gas-phase reaction Hf(N(CH3)2)4 + cyclo[NHSiH2NHSiH2] → Hf(cyclo[NSiH2NHSiH2])(N(CH3)2)3 + HN(CH3)2, second reactant: a molecular model of a silazane ring of two Si; surface modeled: silicon nitride; PBE0-D3(BJ)//ωB97X-D3(BJ) (remark: not checked against measurements; a structure keeps a stray imaginary mode); enthalpy change of the reaction at 298 K: -34.3 kJ/mol
BCl adsorbed on Rh(111); RPBE//rev-vdW-DF2 (remark: the same calculation in rev-vdW-DF2 missed its lab check); reaction energy to form it from the gases BH₃, HCl and H₂: -2.32 eV